Simulation summary

1. GaN in the flat-layer P6_3/mmc-type hexagonal structure (planarity imposed), with Zn on 12.5% and Ge on 12.5% of cation sites, fully relaxed Ga36Zn6Ge6N48 supercell, one special quasi-random structure: HSE06 on r2SCAN+rVV10 geometries (remark: not checked against measurements) highest filled level relative to the wurtzite phase's (aligned at the anions) 0.19 eV, lowest empty level relative to the wurtzite phase's (aligned at the anions) -0.01 eV